DFT results

formula & case & functional & ¹⁴N isotropic hyperfine coupling constant [MHz] & dipolar hyperfine coupling T of ¹⁴N (A∥ = A$_{iso}$ + 2T) [MHz] & e²Qq/h (¹⁴N) [MHz] & net spin within the atom's Voronoi cell [electrons] \\
\hline
w-aluminium nitride & complex of Zn at the Al position and a N-site vacancy, charge +1, spin 1/2, about Cs symmetry, nucleus: N with 4 Al at 1.84 to 1.92 Å, 1.84 Å from the atom with the most spin, mean of 2 alike & DD-PBE0 on HSE06 geometries & 5.05 & 1.28 & 0.38 & 0.025 \\